{"formula": "Ga6AsSb5", "sg": "Pmm2", "case": "Zn substituting for Ga (site 1 of 4), 1 in 12", "xc": "PW91", "remark": "doubtful: it includes the strain energy of another functional's geometry", "substitution energy [eV]": 0.61}
{"formula": "Si₃C", "sg": "R3m", "case": "Mg atom occupying a Si lattice site (MgSi) (next to 3 C), 1 in 21", "xc": "PBEsol", "substitution energy [eV]": -1.00}
{"formula": "HfTaS₃Se", "sg": "P3m1", "case": "Y atom occupying a Hf lattice site (YHf), 1 in 4", "xc": "PBE+D3(BJ)", "substitution energy [eV]": 0.26}
{"formula": "ordered In₀.₅Ga₀.₅Sb", "sg": "P1", "case": "Se atom occupying a Sb lattice site (SeSb) (next to 2 Ga and 2 In), 1 in 18", "xc": "PBEsol", "remark": "doubtful", "substitution energy [eV]": -0.45}
{"formula": "AlZn", "sg": "P-6m2", "case": "Ag atom occupying an Al lattice site (AgAl), 1 in 18", "xc": "PBE+D3", "remark": "doubtful: it includes the strain energy of another functional's geometry", "substitution energy [eV]": -0.26}
{"formula": "NaCu₂", "sg": "Fd-3m", "case": "Zn atom occupying a Cu lattice site (ZnCu), 1 in 16", "xc": "PET-OMat-S (machine-learned potential)", "substitution energy [eV]": -0.27}
{"formula": "Pb₃SnTe₄", "sg": "P4/mmm", "case": "Au atom occupying a Pb lattice site (AuPb) (site 2 of 2), 1 in 12", "xc": "RPBE", "remark": "doubtful: it includes the strain energy of another functional's geometry", "substitution energy [eV]": 1.95}
{"formula": "MgHfB₄", "sg": "Pmmm", "case": "Cd atom occupying a Mg lattice site (CdMg), 1 in 4", "xc": "LDA", "remark": "doubtful: it includes the strain energy of another functional's geometry", "substitution energy [eV]": 2.36}